First-principles data

## a shorted capacitor of polar (Pca21) Hf0.5Zr0.5O2 (111) between Ru(0001) electrodes, 6 cation planes thick, ordered alloy, hcp Ru strained to fit the film, abrupt single-domain model, polarization counted from cubic fluorite, with V in place of all the outermost cations and 1/2 O added for each outermost cation at its top interface
LDA on r2SCAN+rVV10 geometries results
remark: not checked against measurements; sensitive to spin
polarisation-induced change in mean electron barrier Δφn (both interfaces, up state minus down state): 0.20 eV

## short-circuited metal-insulator-metal stack (metal: Mo(110), insulator: wurtzite Al₀.₆₇Sc₀.₃₃N(0001)), 8 cation planes thick, ordered alloy with zigzag chains of the rarer cation, bcc Mo strained to fit the film, abrupt single-domain model, with Pt in place of the metal of the electrode's first plane at its top interface
LDA on r2SCAN+rVV10 geometries results
remark: not checked against measurements; an electrode reconstructed
polarisation-induced change in mean electron barrier Δφn (both interfaces, up state minus down state): -0.23 eV
excess energy of the P↑ state over the P↓ state: -1.46 J/m^2